Calculated properties

r²SCANh+SOC run on CdZn3Hg2S5Se (space group Cm), +2.4% biaxial strain in the (001) plane finished: volume = 23.4 Å³ per atom
r²SCAN run on Ge2LaMnPd (space group No. 119), 20 GPa (remark: doubtful; without LO-TO splitting) finished: highest phonon wavenumber at q = 0 (without LO–TO splitting) = 289 cm^-1